DFT results

[r2SCAN with HSE06 band edges] a-ZrO2 with a W3Zr overlayer (remark: a learned potential made the glass; doubtful): hole barrier = 4.127 eV
[r2SCAN] WIr3 on AlGaN2(0001): interface energy = 1.77 J/m²